* ReSn3S2Se6 (#156): vdW-DF-cx (remark: doubtful: the average over energy may be far from the value at the Fermi level itself, and can even change the other way) density of states N(E) averaged over approximately EF ± 0.4 eV 0.310 states/eV per atom
* Ti2Fe2RhPtAl2 (#115): DFT (PBEsol) (remark: doubtful) net spin moment 0.03 μB/atom
* Bi3Se3O2 (#139): r²SCAN+D3(BJ) mean atomic volume 22.6 Å3/atom
* TiNbGa2As2 (#99): DFT (PBEsol) bulk modulus B0 130 GPa
* AgZn5 (Cmmm), -1.5% uniaxial strain along [010]: r²SCAN+rVV10 mean atomic volume 14.3 Å3/atom
* Re4FeAl5 (#123): HSE06 hybrid DFT (remark: doubtful: it includes the strain energy of another functional's geometry) formation energy 0.07 eV per atom
* wurtzite ZnO, (10-10)-plane biaxial strain: +1.2%: HSE06 hybrid DFT length of lattice vector c 5.299 Å, mass density 5.551 g/cc, mean nearest-neighbor separation 1.988 Å, minimum distance from O to its nearest neighbors 1.988 Å, distance from O to its farthest first-shell neighbor 2.000 Å, (10-10) out-of-plane strain -1.257 %; vs expt.: unstrained ZnO (P63mc): density = 5.61 g/cm³ (bulk); unstrained ZnO (wurtzite, P63mc): a = 3.249, c = 5.205 Å (synthetic)
* Ba6ZrO8 (#225), +4.5% [110]/[001] shear strain: PET-MAD-S 1.6+D3(BJ) (machine-learned potential) strain energy per atom 5.060 meV/atom, shearing stress (τ) 1.661 GPa